DFT results

Within PBE+D3(BJ), a sheet of Bi3SbSeTe5 (space group Cm) (2 layers) (remark: doubtful) is found to have an EA of 4.3 eV.
the 4H-ZnS(10$\bar{1}$0) surface (space group P6$_3$mc, #186) (d$_{slab}$ = 16.7 Å) was studied in PBE, where its ⟨d$_{NN}$⟩ equals 2.306 Å, its slab thickness d between the centres of the outermost atoms equals 15.96 Å and its minimum nearest-neighbour distance equals 2.183 Å.
Experimentally, ZnTe (zincblende, F-43m) has an electron affinity of 3.53 eV. the zinc-blende ZnTe(110) surface (d$_{slab}$ = 10.9 Å) was studied in PBE, where its EA equals 3.6 eV.
A (100) film of SiO2 (about 8 Å thick) was studied in PBEsol, where its calculated energy band gap equals 4.5 eV.